crystal; symmetry; system; theory; volume per atom [Å³ per atom]
ordered Sn0.5Ge0.5; R3m, no. 160; (0001) plane strained biaxially by -0.8%; DFT-PBEsol; 28.4